Within DFT-r2SCAN, an O atom (bonded to 1 In, 1 Ga and 1 Zn at 1.85 to 2.08 Å) in a-InGaZnO₄ at a low density of 5.53 g/cm³ (defect-free, quenched sample 4) (remark: such values missed their lab check; a learned potential made the glass) is found to have a quadrupole coupling C_Q of ¹⁷O of 3.69 MHz and a field-gradient asymmetry η of 0.67.